Simulation summary

DFT-r2SCAN predicts that V_O+F near the SiO2/relaxed Si0.5Ge0.5(001) interface (0.0 Å into the amorphous SiO2 from interface 1) (remark: one site in one model; not checked against measurements) has an E_b,F (positive if bound) w.r.t. interstitial F 8.8 Å into Si0.5Ge0.5 at E_F = E_V(Si0.5Ge0.5) of 1.05 eV.